Computed values

Q: What does PBE give for CoAg3 (Pm-3m) (remark: not the ground state)?
A: The bulk modulus is 97 GPa.

Task: estimate the PBE result for WGeSi (I4mm, no. 107).
Answer: bulk modulus 193 GPa

Task: estimate the PET-OMAD-S+D3(BJ) (machine-learned potential) result for InAl3AsSb3 (R3m, no. 160).
Answer: bulk modulus 57 GPa

Task: estimate the PET-OMat-S+D3(BJ) (machine-learned potential) result for ZnMg2Cl6 (C2/m, no. 12).
Answer: bulk modulus 26 GPa

Q: What does PET-OMat-S (machine-learned potential) give for Li4Fe4P2SbAs (I4mm)?
A: The bulk modulus is 59 GPa.

Q: What does MACE-MPA-0 (machine-learned potential) give for RuNiAl2 (P4/mmm)?
A: The bulk modulus is 176 GPa.

Task: estimate the WC result for Pb2SnSr (P4/mmm, no. 123).
Answer: bulk modulus 41 GPa

Q: What does PET-OMat-S (machine-learned potential) give for Ga2AlIn3N6 (P31m, no. 157)?
A: The bulk modulus is 139 GPa.

Task: estimate the SevenNet-0+D3(BJ) (machine-learned potential) result for CdNa6Cl8 (Fm-3m, no. 225).
Answer: bulk modulus 25 GPa

Task: estimate the PET-OMAD-S (machine-learned potential) result for SnTiAs2Te2 (Imm2, no. 44).
Answer: bulk modulus 59 GPa

Task: estimate the PBE result for MgZnF4 (Cmmm).
Answer: bulk modulus 96 GPa

Task: estimate the GFN1-xTB (tight binding) result for Sn5Ge3Si2 (Cm, no. 8).
Answer: bulk modulus 66 GPa

Q: What does Stillinger-Weber (force field) give for Cd6SeSTe4 (P3, no. 143)?
A: The bulk modulus is 47 GPa.

Task: estimate the PBEsol result for chalcopyrite GaLiSe2.
Answer: bulk modulus 39 GPa

Q: What does PET-MAD-S 1.6 (machine-learned potential) give for AlIn3P2Sb2 (Cm)?
A: The bulk modulus is 54 GPa.

Q: What does MACE-MPA-0 (machine-learned potential) give for GaIn2PAs2 (P3m1, no. 156)?
A: The bulk modulus is 58 GPa.